Calculations on tetragonal Sr3SiO5 [P4/ncc] with r2SCAN+rVV10 yield a theoretical bandgap energy of 4.7 eV.
Calculations on orthorhombic Ca3GeO4(O2) [Cmc21] with r2SCAN+rVV10 yield a theoretical bandgap energy of 2.9 eV.
With DD-r2SCANH with spin-orbit coupling, we obtain for triclinic Li3CuMgBeAl4Se2S8 [P1] a theoretical bandgap energy of 4.9 eV.
Calculations on rhombohedral (COS)(CO2)7 [R3] with r2SCAN+rVV10 yield a theoretical bandgap energy of 5.7 eV.